Calculated properties

Zn₃AsI₂Cl in Pm was studied in r²SCAN+rVV10, where its number of electrons in occupied 5p states per I atom equals 5.5, its centroid of the occupied I 5p PDOS (E_VBM = 0) equals -2.73 eV, its number of electrons in occupied 3p states per Cl atom equals 5.7 and its centroid of the occupied Cl 3p PDOS (E_VBM = 0) equals -4.04 eV.

Within r²SCAN+rVV10, Tl₂Zr(BO₃)₂ in R3̄m is found to have a number of electrons in occupied 2p states per B atom of 1.0, a centroid of the occupied B 2p PDOS (E_VBM = 0) of -4.69 eV, a number of electrons in occupied 2p states per O atom of 4.9 and a centroid of the occupied O 2p PDOS (E_VBM = 0) of -2.93 eV.

K₂InSb in Pbcm was studied in r²SCAN+rVV10, where its number of electrons in occupied 3p states per K atom equals 6.0, its barycentre of the filled part of the K 3p band referenced to the Fermi energy equals -14.89 eV, its number of electrons in occupied 5s states per In atom equals 1.2, its barycentre of the filled part of the In 5s band referenced to the Fermi energy equals -5.18 eV, its number of electrons in occupied 5p states per In atom equals 2.1 and its number of electrons in occupied 5s states per Sb atom equals 1.7.

LuInF₆ in Fm3̄m was studied in r2SCAN meta-GGA, where its number of electrons in occupied 5d states per Lu atom equals 0.9, its centroid of the occupied Lu 5d PDOS (E_VBM = 0) equals -2.46 eV, its number of electrons in occupied 4f states per Lu atom equals 14, its centroid of the occupied Lu 4f PDOS (E_VBM = 0) equals -0.29 eV, its number of electrons in occupied 5s states per In atom equals 0.4 and its centroid of the occupied In 5s PDOS (E_VBM = 0) equals -4.93 eV.

Nb7Te12 in C2/m was studied in r²SCAN+rVV10, where its number of electrons in occupied 4d states per Nb atom equals 4.4, its barycentre of the filled part of the Nb 4d band referenced to the Fermi energy equals -2.20 eV, its number of electrons in occupied 5s states per Te atom equals 1.7, its barycentre of the filled part of the Te 5s band referenced to the Fermi energy equals -11.33 eV, its number of electrons in occupied 5p states per Te atom equals 4.2 and its barycentre of the filled part of the Te 5p band referenced to the Fermi energy equals -3.02 eV.

Ru₂AlGe in Pmma was studied in r2SCAN meta-GGA, where its number of electrons in occupied 4p states per Ge atom equals 2.5 and its barycentre of the filled part of the Ge 4p band referenced to the Fermi energy equals -4.56 eV.

Y₄AlGe₈ in Pmm2 was studied in r2SCAN meta-GGA, where its number of electrons in occupied 4p states per Ge atom equals 2.7 and its barycentre of the filled part of the Ge 4p band referenced to the Fermi energy equals -3.08 eV.

NaLiIn₂I₄ in P2/m was studied in r²SCAN+rVV10, where its number of electrons in occupied 5s states per In atom equals 1.9, its centroid of the occupied In 5s PDOS (E_VBM = 0) equals -3.26 eV, its number of electrons in occupied 5p states per In atom equals 1.0, its number of electrons in occupied 5p states per I atom equals 5.4 and its centroid of the occupied I 5p PDOS (E_VBM = 0) equals -2.58 eV.

Ga₄SnTe₇ in Pmn2₁ was studied in r²SCAN+rVV10, where its number of electrons in occupied 4s states per Ga atom equals 1.2, its centroid of the occupied Ga 4s PDOS (E_VBM = 0) equals -7.09 eV, its number of electrons in occupied 4p states per Ga atom equals 1.9, its number of electrons in occupied 5s states per Sn atom equals 1.9, its centroid of the occupied Sn 5s PDOS (E_VBM = 0) equals -6.08 eV and its number of electrons in occupied 5p states per Sn atom equals 1.9.

Within r2SCAN meta-GGA, V₂C in Pbcn is found to have a number of electrons in occupied 3d states per V atom of 3.9, a barycentre of the filled part of the V 3d band referenced to the Fermi energy of -2.08 eV, a number of electrons in occupied 2p states per C atom of 3.4 and a barycentre of the filled part of the C 2p band referenced to the Fermi energy of -4.24 eV.

Bi2TiO5 in Pnma was studied in r2SCAN meta-GGA, where its number of electrons in occupied 2p states per O atom equals 5.0 and its centroid of the occupied O 2p PDOS (E_VBM = 0) equals -2.62 eV.

MnFeRuSi in F4̄3m was studied in r2SCAN meta-GGA, where its number of electrons in occupied 3p states per Si atom equals 3.0 and its barycentre of the filled part of the Si 3p band referenced to the Fermi energy equals -4.61 eV.

Ba₃EuIr₂O₉ in C2/c was studied in r2SCAN meta-GGA, where its number of electrons in occupied 5p states per Ba atom equals 5.9, its barycentre of the filled part of the Ba 5p band referenced to the Fermi energy equals -12.26 eV, its number of electrons in occupied 5d states per Eu atom equals 1.3, its barycentre of the filled part of the Eu 5d band referenced to the Fermi energy equals -3.63 eV, its number of electrons in occupied 4f states per Eu atom equals 6.3 and its barycentre of the filled part of the Eu 4f band referenced to the Fermi energy equals -1.01 eV.

ErNiGa2 in Cmcm was studied in r2SCAN meta-GGA, where its number of electrons in occupied 4p states per Ga atom equals 2.3 and its barycentre of the filled part of the Ga 4p band referenced to the Fermi energy equals -3.03 eV.

Within r2SCAN meta-GGA, Y2Mn3Ge5 in Ibam is found to have a number of electrons in occupied 4d states per Y atom of 2.2, a barycentre of the filled part of the Y 4d band referenced to the Fermi energy of -2.90 eV, a number of electrons in occupied 3d states per Mn atom of 5.8, a barycentre of the filled part of the Mn 3d band referenced to the Fermi energy of -2.72 eV, a number of electrons in occupied 4s states per Ge atom of 1.4 and a barycentre of the filled part of the Ge 4s band referenced to the Fermi energy of -9.09 eV.

Within r²SCAN+rVV10, C14H14ClN in P-1 is found to have a number of electrons in occupied 3p states per Cl atom of 5.1 and a centroid of the occupied Cl 3p PDOS (E_VBM = 0) of -3.16 eV.